First-principles data

Crystal	Symmetry	Method	Remark	Result	measured
Sn$_{2}$ZnN	#194	r2SCAN	-	density 7.355 g/cm3; mean distance to the closest neighbouring atom 2.549 Å; length of lattice vector a 3.409 Å; length of lattice vector c 14.21 Å; mean bond length between the Sn site and its 3 nearest neighbours 2.435 Å	-
InGaNBi	#31	r2SCAN	-	density 7.601 g/cm3; mean distance to the closest neighbouring atom 2.199 Å; length of lattice vector a 3.858 Å; b 7.105 Å; length of lattice vector c 6.496 Å; mean bond length between the Bi site and its 4 nearest neighbours 2.766 Å	-
AgGa2Zn5	I4/mmm	PBEsol	-	density 7.853 g/cm3; mean distance to the closest neighbouring atom 2.776 Å; length of lattice vector a 5.551 Å; length of lattice vector c 7.880 Å; mean bond length between the Zn site and its 12 nearest neighbours 2.779 Å	-
Ga$_{3}$NAs$_{2}$	#44	r2SCAN	-	density 5.641 g/cm3; mean distance to the closest neighbouring atom 2.134 Å; length of lattice vector a 3.736 Å; b 11.26 Å; length of lattice vector c 5.220 Å; first-shell ⟨d⟩ at the Ga site 2.039 Å	-
HfZrMoCo	#99	r2SCAN	-	density 10.20 g/cm3; mean distance to the closest neighbouring atom 2.807 Å; length of lattice vector a 3.259 Å; length of lattice vector c 6.508 Å; mean bond length between the Co site and its 8 nearest neighbours 2.801 Å	-
CaRu$_{2}$Al$_{3}$	#123	r2SCAN	-	density 5.452 g/cm3; mean distance to the closest neighbouring atom 2.641 Å; length of lattice vector a 3.086 Å; length of lattice vector c 10.34 Å; mean bond length between the Ca site and its 14 nearest neighbours 3.258 Å	-
CdHg$_{3}$Sb$_{4}$As$_{4}$	#160	PBEsol	-	density 8.307 g/cm3; mean distance to the closest neighbouring atom 2.809 Å; length of lattice vector a 7.752 Å; length of lattice vector c 17.30 Å; average distance from Hg to its 6 nearest neighbors 3.066 Å; average distance from Cd to its 6 nearest neighbors 3.049 Å	-
LiAuAs$_{2}$	#12	r2SCAN	-	density 6.911 g/cm3; mean distance to the closest neighbouring atom 2.527 Å; b 3.554 Å; length of lattice vector c 5.538 Å; β (conventional cell) 112.0 deg; mean bond length between the As site and its 6 nearest neighbours 2.623 Å	-
CaYC4	Cmmm	PBEsol	-	density 3.486 g/cm3; mean distance to the closest neighbouring atom 1.676 Å; length of lattice vector a 5.213 Å; b 6.214 Å; length of lattice vector c 5.207 Å; mean bond length between the Ca site and its 10 nearest neighbours 2.640 Å	-
In4NSb3	R3m	r2SCAN	-	density 5.797 g/cm3; mean distance to the closest neighbouring atom 2.586 Å; length of lattice vector a 4.375 Å; length of lattice vector c 43.48 Å; mean bond length between the N site and its 4 nearest neighbours 2.459 Å	-
HfSi$_{4}$C$_{5}$	#8	PBEsol	-	density 5.182 g/cm3; mean distance to the closest neighbouring atom 1.763 Å; length of lattice vector a 9.911 Å; b 2.977 Å; length of lattice vector c 8.210 Å; β (conventional cell) 111.8 deg	-
Zn$_{6}$HfO$_{8}$	#225	r2SCAN	-	density 7.238 g/cm3; mean distance to the closest neighbouring atom 2.114 Å; length of lattice vector a 8.623 Å; mean bond length between the Zn site and its 6 nearest neighbours 2.157 Å	-
La2RuSe	P4/mmm	r2SCAN	-	density 7.061 g/cm3; mean distance to the closest neighbouring atom 2.942 Å; length of lattice vector a 4.278 Å; length of lattice vector c 5.884 Å; mean bond length between the Ru site and its 6 nearest neighbours 2.997 Å	-
Rb2SnH6	Fm-3m	r2SCAN	-	density 3.145 g/cm3; mean distance to the closest neighbouring atom 2.129 Å; length of lattice vector a 8.548 Å; mean bond length between the Rb site and its 12 nearest neighbours 3.034 Å	-
Mg$_{6}$AgGa	#139	r2SCAN	-	density 3.275 g/cm3; mean distance to the closest neighbouring atom 2.946 Å; length of lattice vector a 4.527 Å; length of lattice vector c 16.00 Å; mean bond length between the Ag site and its 8 nearest neighbours 2.868 Å	-
Ti$_{3}$NbAl$_{4}$	#6	r2SCAN	-	density 4.409 g/cm3; mean distance to the closest neighbouring atom 2.722 Å; length of lattice vector a 5.211 Å; b 4.559 Å; length of lattice vector c 5.460 Å; β (conventional cell) 90.17 deg	-
In$_{3}$Ga$_{4}$SbAs$_{6}$	#8	r2SCAN	-	density 5.465 g/cm3; mean distance to the closest neighbouring atom 2.514 Å; length of lattice vector a 18.33 Å; b 4.177 Å; length of lattice vector c 10.22 Å; β (conventional cell) 111.9 deg	-
FeNi$_{2}$Te$_{3}$	#167	r2SCAN	-	density 8.054 g/cm3; mean distance to the closest neighbouring atom 2.636 Å; length of lattice vector a 7.063 Å; length of lattice vector c 15.92 Å; average distance from Fe to its 8 nearest neighbors 2.700 Å; average distance from Ni to its 8 nearest neighbors 2.687 Å	-
Sr$_{3}$Sc$_{2}$O$_{5}$Se	#123	r2SCAN	-	density 4.652 g/cm3; mean distance to the closest neighbouring atom 2.317 Å; length of lattice vector a 4.089 Å; length of lattice vector c 10.92 Å; mean bond length between the Se site and its 22 nearest neighbours 3.680 Å	-
Sr$_{2}$Mg$_{2}$HfScPt$_{4}$	#21	r2SCAN	-	density 9.082 g/cm3; mean distance to the closest neighbouring atom 2.813 Å; length of lattice vector a 6.160 Å; b 11.83 Å; length of lattice vector c 6.161 Å; average distance from Sc to its 4 nearest neighbors 2.738 Å	-
Ta$_{2}$Ni$_{2}$Sn	#65	r2SCAN	-	density 12.88 g/cm3; mean distance to the closest neighbouring atom 2.515 Å; length of lattice vector a 4.132 Å; b 12.69 Å; length of lattice vector c 2.941 Å; mean bond length between the Ta site and its 6 nearest neighbours 2.644 Å	-
TaMnIrNi	#47	r2SCAN	-	density 14.71 g/cm3; mean distance to the closest neighbouring atom 2.665 Å; length of lattice vector a 3.731 Å; b 3.805 Å; length of lattice vector c 3.871 Å; mean bond length between the Ta site and its 12 nearest neighbours 2.689 Å	-
VIr	Pm-3m	r2SCAN	-	density 14.33 g/cm3; mean distance to the closest neighbouring atom 2.635 Å; length of lattice vector a 3.043 Å; mean bond length between the Ir site and its 8 nearest neighbours 2.635 Å	-
Lu6Pb3O2	I4/mmm	r2SCAN	-	density 11.20 g/cm3; mean distance to the closest neighbouring atom 2.517 Å; length of lattice vector a 4.546 Å; length of lattice vector c 24.45 Å; first-shell ⟨d⟩ at the Lu site 2.299 Å	-
MgV$_{3}$N	#221	r2SCAN	-	density 5.034 g/cm3; mean distance to the closest neighbouring atom 2.155 Å; length of lattice vector a 3.980 Å; mean bond length between the V site and its 2 nearest neighbours 1.990 Å	-
Cr6AlGe	Pm-3	r2SCAN	-	density 7.240 g/cm3; mean distance to the closest neighbouring atom 2.340 Å; length of lattice vector a 4.553 Å; mean bond length between the Cr site and its 14 nearest neighbours 2.646 Å	-
L12 tantalum trialuminide	-	r2SCAN	-	density 6.955 g/cm3; mean distance to the closest neighbouring atom 2.807 Å; length of lattice vector a 3.969 Å; mean bond length between the Ta site and its 12 nearest neighbours 2.807 Å	TaAl3 (I4/mmm): density = 7.02 g/cm³ (given as specific gravity)
LaFe2Ge2	I4/mmm	r2SCAN	-	density 7.657 g/cm3; mean distance to the closest neighbouring atom 2.510 Å; length of lattice vector a 4.122 Å; length of lattice vector c 10.11 Å; mean bond length between the Fe site and its 4 nearest neighbours 2.323 Å	a = 4.11, c = 10.581 Å (CeAl2Ga2 type)
Cd$_{2}$Hg$_{2}$SSe$_{3}$	#156	HSE06	-	density 6.552 g/cm3; mean distance to the closest neighbouring atom 2.626 Å; length of lattice vector a 4.313 Å; length of lattice vector c 14.08 Å; mean bond length between the Hg site and its 4 nearest neighbours 2.650 Å	-
RhCdAuZn$_{3}$	#139	r2SCAN	-	density 10.96 g/cm3; mean distance to the closest neighbouring atom 2.673 Å; length of lattice vector a 4.339 Å; length of lattice vector c 19.59 Å; average distance from Au to its 14 nearest neighbors 2.950 Å; average distance from Cd to its 14 nearest neighbors 2.946 Å	-
InGaY$_{2}$N$_{4}$	#160	r2SCAN	-	density 5.478 g/cm3; mean distance to the closest neighbouring atom 2.118 Å; length of lattice vector a 3.550 Å; length of lattice vector c 34.87 Å; mean bond length between the Y site and its 4 nearest neighbours 2.234 Å	-
CaGd$_{2}$InS	#123	PBEsol	not the ground state	density 5.956 g/cm3; mean distance to the closest neighbouring atom 2.806 Å; length of lattice vector a 5.206 Å; length of lattice vector c 5.159 Å; mean bond length between the Gd site and its 2 nearest neighbours 2.603 Å	-